First-principles data

Calculations on V2MnCdO6 (space group C2/m) with r2SCAN+U yield a crystal density of 3.93 g/cc and a decomposition energy (negative if stable) of 14 meV per atom.

Calculations on MoBrF2 (space group Immm) with r2SCAN+rVV10 yield a crystal density of 4.39 g/cc and an energy of cohesion of 4.22 eV per atom.

With r2SCAN, we obtain for Sr2BN2Br (space group R-3m) a crystal density of 3.74 g/cc, a decomposition energy (negative if stable) of -43 meV per atom and an energy of cohesion of 5.06 eV per atom. When Sr2BN2Br (trigonal) is measured, the density is 3.77 g/cm³ (X-ray density).

With PBE, we obtain for In2MgCl4 (space group I-42d) a crystal density of 2.84 g/cc, a decomposition energy (negative if stable) of 48 meV per atom and an energy of cohesion of 2.96 eV per atom.

Calculations on MnH3P2O8 (space group P-1) with r2SCAN+U+rVV10 yield a crystal density of 2.64 g/cc.

With r2SCAN+rVV10, we obtain for BaCrS2 (space group P4/nmm) a crystal density of 4.39 g/cc, a decomposition energy (negative if stable) of 9 meV per atom, an energy of cohesion of 4.70 eV per atom and a Fermi-level density of states of 0.08 per eV per atom.

Calculations on BaLi4S3 (space group I-42m) with r2SCAN yield a crystal density of 2.54 g/cc, a decomposition energy (negative if stable) of 371 meV per atom and an energy of cohesion of 3.52 eV per atom.

With r2SCAN+U, we obtain for FeNiRb2O4 (space group Pc) a crystal density of 4.33 g/cc.

With r2SCAN+U, we obtain for MnCu2O5 (space group Cc) a crystal density of 5.71 g/cc.

With r2SCAN+rVV10, we obtain for CuTeSeBr (space group P21/c) a crystal density of 5.41 g/cc, a decomposition energy (negative if stable) of 12 meV per atom and an energy of cohesion of 2.96 eV per atom.

With r2SCAN, we obtain for UScSr2O6 (space group Fm-3m) a crystal density of 6.23 g/cc and an energy of cohesion of 6.52 eV per atom.

With r2SCAN, we obtain for Zr5MnSb3 (space group P-62m) a crystal density of 7.64 g/cc, a decomposition energy (negative if stable) of 55 meV per atom, an energy of cohesion of 5.02 eV per atom and a Fermi-level density of states of 0.57 per eV per atom.

Calculations on HgAgTlTeSe (space group Pnma) with r2SCAN yield a crystal density of 8.10 g/cc, a decomposition energy (negative if stable) of 33 meV per atom and an energy of cohesion of 2.28 eV per atom.

With r2SCAN, we obtain for Co3Tl2O8 (space group R-3m) a crystal density of 8.11 g/cc, a decomposition energy (negative if stable) of 2 meV per atom, an energy of cohesion of 4.22 eV per atom and a Fermi-level density of states of 0.16 per eV per atom.

Calculations on IrNi4Re3 (space group P-6m2) with r2SCAN yield a crystal density of 16.08 g/cc, a decomposition energy (negative if stable) of 143 meV per atom, an energy of cohesion of 6.02 eV per atom and a Fermi-level density of states of 1.02 per eV per atom.

With PBE, we obtain for CdYCsSe3 (space group Cmcm) a crystal density of 4.81 g/cc, a decomposition energy (negative if stable) of -6 meV per atom and an energy of cohesion of 3.64 eV per atom. In experiments on CdYCsSe3 (Cmcm), the density is 5.114 g/cm³ (orthorhombic, 153 K, calculated from X-ray cell).

With r2SCAN, we obtain for NiRh2O4 (space group Fd-3m) a crystal density of 7.11 g/cc, a decomposition energy (negative if stable) of 45 meV per atom and an energy of cohesion of 4.77 eV per atom.

With r2SCAN, we obtain for Sc2Ba2O5 (space group P4/nmm) a crystal density of 5.10 g/cc and an energy of cohesion of 6.35 eV per atom.

With r2SCAN+D4, we obtain for NbI4 (space group C2/m) a crystal density of 5.36 g/cc and a decomposition energy (negative if stable) of -6 meV per atom. Experiment gives NbI4 (α, Cmc21) a density of 5.64 g/cm³ (X-ray density).

With r2SCAN+U, we obtain for Cr5Ba6SiO16 (space group R32) a crystal density of 5.59 g/cc and a decomposition energy (negative if stable) of 29 meV per atom.

With r2SCAN+U+rVV10, we obtain for Mn2BaO4 (space group P21/c) a crystal density of 5.26 g/cc and a decomposition energy (negative if stable) of 14 meV per atom.

Calculations on cotunnite-type CaH2 (space group Pnma) with r2SCAN yield a crystal density of 1.98 g/cc, a decomposition energy (negative if stable) of -350 meV per atom and an energy of cohesion of 2.92 eV per atom. In experiments on it, the density is 1.9 g/cm³ (orthorhombic, calculated from unit cell) and the cohesive energy is 2.75 eV per atom.

With PBE, we obtain for KMn2F6 (space group Fd-3m) a crystal density of 2.93 g/cc, a decomposition energy (negative if stable) of 24 meV per atom, an energy of cohesion of 4.26 eV per atom and a Fermi-level density of states of 0.21 per eV per atom.

Calculations on P2S16 (space group Cm) with r2SCAN+D4 yield a crystal density of 1.83 g/cc and a decomposition energy (negative if stable) of 152 meV per atom.